CuTi₂Te₄ [No. 12]; PBEsol; formation energy -0.56 eV per atom
wurtzite InAs [P63mc], +6.75% shear strain between [0001] and [1-100]; r2SCAN0; total energy per atom referenced to zero strain 11.15 meV/atom; τ 1.930 GPa
KLiSeO₄ [No. 44], Imm2 ordering; PBEsol; volume 20.6 Å³ per atom
Zr4FeCo [I422]; PET-OMat-S (machine-learned potential); formation energy -0.20 eV per atom
Y2Pt2O5 [P42/m]; LDA+U; computed minimum direct band gap 2.064 eV
LiAgC2 [P-6m2]; HSE06; lattice constant a 3.829 Å; unit-cell edge length c 5.331 Å; theoretical density 3.405 g/cm3; average distance from each atom to its closest neighbor 1.704 Å; shortest Ag–neighbor distance in the first coordination shell 2.047 Å; longest Ag–X distance (X = first-shell neighbor) 2.047 Å
La₆C₂SnSb [No. 225]; PBEsol; bulk modulus 68 GPa
B₃N₂P [No. 42]; HSE06+D3(BJ); strong-absorption edge at α = 10 × 10⁴ cm⁻¹ 3.271 eV; R at 589 nm 19.40 %; refractive index at 589 nm 2.574; optical extinction coefficient at a wavelength of 589 nm 0.001; refractive index at 193 nm 1.929; optical extinction coefficient at a wavelength of 193 nm 0.874